Computed values

- Co on the Ni site at the (111) twin boundary in MnP-type NiSi, solute swapped for a Ni atom 1.3 Å from the plane of the boundary, one per 1.14 nm² of boundary area: r2SCAN (remark: not checked against measurements) segregation energy from a substitutional site in bulk NiSi (negative if bound) 0.28 eV